Crystal & Space group & System & Functional & Remark & Result \\
\hline
TaSi₂ (tantalum disilicide) & P3₂12 & Ti-for-Si substitution, substitution level 1/18 & hybrid DFT (HSE06) & - & substitution energy 0.95 eV \\
Ba₃In₂As₄(1 1 0) slab & C2/m & 12.5 Å thin film & DFT (r2SCAN) & - & ionization potential 3.73 eV \\
PdSn5 & Fmmm & Ga substituting for Sn (site 1 of 3), 1 in 20 & DFT (r2SCAN) & - & substitution energy 0.02 eV \\
Ti4Zn & I4/mmm & neutral Ti-on-Zn antisite, 25-atom cell & DFT (PBEsol) & - & density of states within about 0.4 eV of the Fermi level 1.323 states/eV per atom \\
Mg₃VO₄ & Cmmm & Ta-for-vanadium substitution, substitution level 1/4 & EV93 & - & net spin moment of the cell 0.001 μB; largest spin moment on one atom 2.493 μB \\
gamma-SrRh₂As₂(1 0 0) slab & - & 4.0 Å thin film & DFT (LDA) & - & density of states within about 0.2 eV of the Fermi level 1.052 states/eV per atom \\
Nb₆PtAg & Pm3̄ & Ni-for-Pt substitution, substitution level 1/4 & SevenNet-0 (machine-learned potential) & - & substitution energy 1.57 eV \\
SrGe2I6 & - & neutral I vacancy (next to 3 Ge) in a sheet, 27-atom cell & hybrid DFT (HSE06) & - & electron affinity 4.13 eV \\
CaMnOS & Cmc2₁ & - & DFT (LDA) & not the ground state; doubtful: it includes the strain energy of another functional's geometry & formation energy -1.90 eV/atom \\
TaSn₂(1 0 1) slab & I4/mcm & 10.8 Å thin film & rVV10 & - & density of states within about 0.2 eV of the Fermi level 0.602 states/eV per atom \\
ordered Ba₀.₂₅Sr₀.₇₅S(1 1 0) slab & P4/mmm & 6.1 Å thin film & PBEsol+D3(BJ) & - & computed smallest direct gap 2.508 eV \\
Pt₂Ni₃ & R3̄m & Au-for-Pt substitution, 12.5% Au doping & DFT (PBEsol) & - & lattice constant a 2.657 Å; lattice constant c 31.10 Å; mean distance from the doped site to its 12 nearest neighbours 2.654 Å; change in volume per atom 0.718 % \\